{"compound": "ZrN", "space_group": "Fm-3m", "system": "under a constant hydrostatic tension of 2 GPa, in tension along [100], other stresses relaxed, stress and strain counted from the hydrostatic state", "method": "r2SCAN", "remark": "past the first instability in r2SCAN", "deformation enthalpy at 10% elongation [meV per atom]": 125.3, "deformation enthalpy at 12.5% elongation [meV per atom]": 177.3, "deformation enthalpy at 15% elongation [meV per atom]": 228.6}